[r²SCAN] Al3CoNb2 (#194): Bader volume averaged over Nb sites = 17.0 Å³, Bader volume averaged over Co sites = 22.3 Å³, Bader volume averaged over Al sites = 10.8 Å³
[r²SCAN] MgGa4 (Imma): Bader volume averaged over Mg sites = 6.3 Å³, Bader volume averaged over Ga sites = 20.9 Å³
[r2SCAN+rVV10] La6PSb2Te3 (#12): Bader volume averaged over La sites = 24.3 Å³, Bader volume averaged over Sb sites = 43.0 Å³, Bader volume averaged over P sites = 34.7 Å³, Bader volume averaged over Te sites = 43.5 Å³
[r²SCAN] BaCu3S3 (#148): Bader volume averaged over Ba sites = 26.1 Å³, Bader volume averaged over Cu sites = 13.3 Å³, Bader volume averaged over S sites = 25.3 Å³
[r²SCAN] Cu2CoSnSe4 (I-4): Bader volume averaged over Cu sites = 15.2 Å³, Bader volume averaged over Co sites = 14.4 Å³, Bader volume averaged over Sn sites = 21.8 Å³, Bader volume averaged over Se sites = 28.6 Å³
[r²SCAN] Ni5Ti7Zr (#44): Bader volume averaged over Zr sites = 17.7 Å³, Bader volume averaged over Ti sites = 12.6 Å³, Bader volume averaged over Ni sites = 16.8 Å³
[r²SCAN] antiperovskite CInLa3: Bader volume averaged over La sites = 25.9 Å³, Bader volume averaged over In sites = 48.9 Å³, Bader volume averaged over C sites = 18.4 Å³
[r2SCAN+U] AgCl6PuTl (#163): Bader volume averaged over Tl sites = 33.6 Å³, Bader volume averaged over Ag sites = 19.6 Å³, Bader volume averaged over Pu sites = 18.1 Å³, Bader volume averaged over Cl sites = 33.4 Å³
[r²SCAN] Ru3Sc7 (#12): Bader volume averaged over Sc sites = 12.8 Å³, Bader volume averaged over Ru sites = 33.2 Å³
[r²SCAN] CeNbO5Tl (#15): Bader volume averaged over Tl sites = 30.0 Å³, Bader volume averaged over Ce sites = 16.1 Å³, Bader volume averaged over Nb sites = 11.9 Å³, Bader volume averaged over O sites = 17.6 Å³
[r²SCAN] YAlSi (P-6m2): Bader volume averaged over Y sites = 16.4 Å³, Bader volume averaged over Al sites = 12.3 Å³, Bader volume averaged over Si sites = 31.6 Å³
[r²SCAN] Zn3V2O8 (C2/c): Bader volume averaged over Zn sites = 10.2 Å³, Bader volume averaged over V sites = 7.4 Å³, Bader volume averaged over O sites = 14.2 Å³
[r2SCAN+rVV10] Br6GeNa2Pb (#146): Bader volume averaged over Na sites = 9.5 Å³, Bader volume averaged over Pb sites = 25.5 Å³, Bader volume averaged over Ge sites = 18.0 Å³, Bader volume averaged over Br sites = 40.1 Å³
[r²SCAN] Ag2Cr3NbS8 (#10): Bader volume averaged over Ag sites = 19.1 Å³, Bader volume averaged over Cr sites = 9.5 Å³, Bader volume averaged over Nb sites = 11.7 Å³, Bader volume averaged over S sites = 24.2 Å³
[r2SCAN+rVV10] C16H19NO3S (#4): Bader volume averaged over C sites = 9.6 Å³, Bader volume averaged over H sites = 6.5 Å³, Bader volume averaged over O sites = 18.3 Å³, Bader volume averaged over N sites = 10.7 Å³, Bader volume averaged over S sites = 5.4 Å³
[r²SCAN] PtSe3Y4 (#139): Bader volume averaged over Y sites = 15.8 Å³, Bader volume averaged over Pt sites = 36.7 Å³, Bader volume averaged over Se sites = 31.6 Å³
[r²SCAN] Y11Rh4In9 (Cmmm): Bader volume averaged over Y sites = 17.2 Å³, Bader volume averaged over Rh sites = 26.2 Å³, Bader volume averaged over In sites = 32.1 Å³
[r²SCAN] Heusler MgNi2Sn: Bader volume averaged over Mg sites = 5.2 Å³, Bader volume averaged over Ni sites = 16.0 Å³, Bader volume averaged over Sn sites = 19.9 Å³
[r²SCAN] PtSc2Zn (#123): Bader volume averaged over Sc sites = 11.1 Å³, Bader volume averaged over Pt sites = 27.1 Å³, Bader volume averaged over Zn sites = 22.9 Å³
[r2SCAN+rVV10] Ba4Br3Ge (#13): Bader volume averaged over Ba sites = 31.4 Å³, Bader volume averaged over Ge sites = 50.7 Å³, Bader volume averaged over Br sites = 41.2 Å³
[r2SCAN+rVV10] Br6Ca3Cl2Na2 (#166): Bader volume averaged over Na sites = 10.4 Å³, Bader volume averaged over Ca sites = 13.4 Å³, Bader volume averaged over Br sites = 42.3 Å³, Bader volume averaged over Cl sites = 35.2 Å³
[r²SCAN] LaGa4Al2 (Immm): Bader volume averaged over La sites = 22.8 Å³, Bader volume averaged over Ga sites = 23.2 Å³, Bader volume averaged over Al sites = 13.3 Å³
[r²SCAN] BiTa(P2O7)2 (P21/c): Bader volume averaged over Bi sites = 18.0 Å³, Bader volume averaged over Ta sites = 8.8 Å³, Bader volume averaged over P sites = 2.8 Å³, Bader volume averaged over O sites = 17.9 Å³
[r²SCAN] Y2CH2 (#164): Bader volume averaged over Y sites = 14.6 Å³, Bader volume averaged over C sites = 20.5 Å³, Bader volume averaged over H sites = 10.1 Å³